DFT results

BaAs2P [C2/m, No. 12] by MACE-MPA-0 (machine-learned potential) => cell volume per atom 27.3 Å3/atom